According to DFT-HSE06, Ba(NH3)2Br2 in R-3m has a calculated minimum direct band gap of 5.60 eV and a calculated Eg (with SOC) of 5.54 eV.

According to DFT-r2SCAN, V10Ga6C in P-31m has a mean atoms-in-molecules (AIM) charge on V of 0.83 e, a mean atoms-in-molecules (AIM) charge on Ga of -1.07 e and a mean atoms-in-molecules (AIM) charge on C of -1.88 e.

At the DFT-HSE06 level, PbSe in I4/mmm shows a calculated bandgap energy of 1.00 eV. Experiment gives PbSe (phase not stated) a band gap of 0.27 eV (300 K, direct, at L point).

At the DFT-r2SCAN level, Mg3Pt3Ga2 in P63/mcm shows an interband imaginary permittivity ε″ at 0.5 eV of 146, an interband imaginary permittivity ε″ at 0.75 eV of 75, an interband imaginary permittivity ε″ at 1 eV of 41, an interband imaginary permittivity ε″ at 1.25 eV of 41, an interband imaginary permittivity ε″ at 1.5 eV of 32 and an interband imaginary permittivity ε″ at 2 eV of 12.

At the DFT-r2SCAN level, hexagonal Au₃Ca₅ in P6₃/mcm shows a ρλ along the worst axis of 26.7 ×10⁻¹⁶ Ω m².

At the DFT-r2SCAN level, tetragonal Fe₃Si₅Tm₂ in P4/mnc shows a largest sphere-integrated spin magnetic moment (4f moments omitted) of 0.75 Bohr magnetons and an energy of the lowest competing magnetic order relative to the lowest altermagnetic order of -3.1 meV per magnetic atom.

According to DFT-r2SCAN, tetragonal Cr₂VW₃ in P4/mmm has a Fermi-level DOS including spin-orbit effects of 0.51 per eV per atom and a SOC-corrected cohesive energy of 5.67 eV per atom.

According to r²SCAN shifted to the HSE06 gap, orthorhombic Ca₃Mn₂N₄ in Pnna has a refractive index for 589 nm light polarised parallel to the a-axis of 2.76, an index of refraction for b-polarized light (589 nm) of 2.73 and a c-axis refractive index at 589 nm of 2.66.